Calculated properties

crystal  symmetry  system  theory  remark  average outward displacement of the defect's nearest neighbors [angstrom]  maximum atomic displacement in the host lattice [angstrom]
ZrNi4Cu  F-43m  neutral Cu vacancy, 24-atom cell  r²SCAN  -  0.004  0.061
NaTaN2  I-42d  neutral Na vacancy, 32-atom cell  r²SCAN  -  0.094  0.099
triclinic Ag2PdF5  P-1  point defect V_Ag^×, supercell of 32 atoms  r²SCAN  -  0.134  0.359
trigonal V3TiC2P2  P3m1  point defect Vac_P^× (next to 3 Ti and 3 V), supercell of 32 atoms  r²SCAN  -  0.045  0.079
monoclinic Ga4Pd4Y3  C2/m  point defect V_Pd^× (6-fold site), supercell of 33 atoms  r²SCAN  -  -0.103  0.189
Zr2Fe3Ni  P63/mmc  neutral Zr vacancy, 36-atom cell  GGA-PBEsol  doubtful  -0.048  0.439
CaAu2Si2  I4/mmm  neutral Au vacancy, 25-atom cell  r²SCAN  -  0.041  0.163
rhombohedral ZrBi2SrO6  R3  point defect Bi_Sr^×, supercell of 40 atoms  HSE06  -  0.000  0.597
monoclinic Ga2In5AsSb6  Cm  point defect V_Ga^× (next to 1 As and 3 Sb), supercell of 42 atoms  r²SCAN  -  -0.158  0.418
cubic Pt7Ge  Fm-3m  point defect V_Pt^× (next to 2 Ge and 10 Pt), supercell of 32 atoms  r²SCAN  -  -0.111  0.361
monoclinic LaKGeS4  P2_1  point defect V_La^×, supercell of 28 atoms  r²SCAN  -  -0.027  1.612
Pt3NiCu4  Amm2  neutral Pt-on-Cu antisite (next to 7 Cu and 5 Pt), 32-atom cell  r²SCAN  -  0.032  0.082
trigonal Zn3MgSe3Te  P3m1  point defect Te_Se^× (next to 1 Mg and 3 Zn), supercell of 32 atoms  HSE06  -  0.126  0.208
SrRh4P3  P4/mmm  neutral Rh vacancy, 32-atom cell  r²SCAN  -  -0.056  0.110
hexagonal Rh6WV  P-6m2  point defect Vac_Rh^× (site 1 of 2), supercell of 24 atoms  r²SCAN  -  -0.036  0.054
Sc2Te3  P-1  neutral Te vacancy (5-fold site), 30-atom cell  r²SCAN  -  0.153  0.188
ScTi5Co6  Immm  neutral Sc-on-Co antisite (next to 6 Co, 1 Sc and 7 Ti), 24-atom cell  r²SCAN  -  0.053  0.123
triclinic Al3Ga5P5As3  P1  point defect V_Ga^× (site 3 of 5), supercell of 32 atoms  r²SCAN  -  -0.006  0.470
GaSb  P42/mnm  neutral Ga-on-Sb antisite, 32-atom cell  r²SCAN  -  -0.166  0.186
orthorhombic Ni11Pt2CoMn2  Pmmm  point defect V_Pt^× (next to 12 Ni), supercell of 32 atoms  GGA-PBEsol  -  -0.063  0.070
tetragonal Al3In2N5  I-4m2  point defect Al_In^×, supercell of 50 atoms  r²SCAN  -  -0.211  0.211
orthorhombic SnGaAg14  Amm2  point defect V_Ag^× (site 4 of 7), supercell of 32 atoms  r²SCAN  -  -0.029  0.059
orthorhombic Ta3LaO9  Pnma  point defect Ta_La^×, supercell of 52 atoms  r²SCAN  -  -0.118  0.446
tetragonal CdMgO2  I-42d  point defect V_Mg^×, supercell of 32 atoms  HSE06  -  0.397  0.404
rorisite (CaFCl)  -  point defect V_Cl^×, supercell of 48 atoms  HSE06  -  -0.030  0.067
orthorhombic AlScMgO4  Imma  point defect V_Sc^×, supercell of 28 atoms  r²SCAN  -  0.112  0.150
tetragonal Mo4Ta3Ti  P4/mmm  point defect V_Ta^× (site 1 of 3), supercell of 32 atoms  r²SCAN  -  -0.105  0.106
rhombohedral AgPdPt2Sc4  R-3m  point defect Sc_Ag^×, supercell of 32 atoms  r²SCAN  -  0.082  0.180
monoclinic In3Sc5N8  P2/m  point defect V_Sc^× (site 2 of 4), supercell of 32 atoms  r²SCAN  -  0.160  0.161
rhombohedral Cr9Ta4  R-3m  point defect V_Ta^× (16-fold site), supercell of 52 atoms  r²SCAN  -  -0.036  0.077
rhombohedral Co9WTi2  R3m  point defect Ti_Co^× (site 2 of 3), supercell of 36 atoms  r²SCAN  -  0.053  0.181
Tl2PbZrS4  C2/c  neutral Zr-on-Pb antisite, 32-atom cell  r²SCAN  -  -0.249  0.335